compound  system  method  remark  result
OH-terminated m-HfO2(-111) (terminal OH: 2.3 nm⁻², bridging OH: 2.3 nm⁻²)  C atom (in C6H17HfN3; bonded to 2 H, N and Hf) of the adsorbed product of the step O-Hf(NMe2)3* + O → O-Hf(NMe2)2(NMeCH2)* + OH (earlier: Hf(NMe2)4 binds at O-H and loses NMe2 as HNMe2), areal coverage of 0.76 per square nanometer  r²SCAN+rVV10  the product may have lower forms  bond length C-H 1.08 Å; bond length C-N 1.38 Å; bond length C-Hf 2.50 Å; height above the adsorbate-free surface's top heavy atom 1.1 Å
NH2- and NH-covered beta-phase Si3N4(0001) (6.0 and 6.0 per nm², respectively)  C atom (in a molecule with no bond to the surface; bonded to 2 H, N and C; one of 4 alike) of intact adsorbed Zr(NEtMe)4, areal coverage of 0.67 per square nanometer  r²SCAN+rVV10  -  bond length C-H 1.10 Å; bond length C-N 1.45 Å; bond length C-C 1.52 Å; height above the adsorbate-free surface's top heavy atom 3.4 Å
α-cristobalite SiO2(101) with 4.9 single silanols per nm²  C atom (bonded to H, 2 C and Sr; one of 10 alike) of intact adsorbed SrCp2, coverage 0.61 per nm²  r²SCAN+rVV10  -  bond length C-H 1.08 Å; shortest bond length C-C 1.41 Å; longest bond length C-C 1.42 Å; bond length C-Sr 2.84 Å; height above the adsorbate-free surface's top heavy atom 1.6 Å